Computed values

tetragonal Ag1 Rh4 Sb3 Sr2 (#115) | r²SCAN | field gradient Vzz (Sr): 1.79 ×10²¹ V/m² | field gradient's asymmetry (Sr): 0.04 | quadrupole coupling size (Sr): 13.2 MHz | highest NQR line (Sr): 2.20 MHz | field gradient Vzz (Ag): 1.85 ×10²¹ V/m² | field gradient's asymmetry (Ag): 0.00
YTiSi2O7 (C2) | r2SCAN+U | hole mass (at 2° from the normal to the ab plane): 18 m_e | hole mass (along b): 32 m_e
HfNi14Ga (P4/mmm) | r²SCAN | mean Bader charge (Hf): 1.53 e | mean Bader charge (Ni): -0.14 e | mean Bader charge (Ga): 0.46 e
tetragonal Ag1 La6 Sn1 (#139) | r²SCAN | states at the Fermi level: 0.76 per eV per atom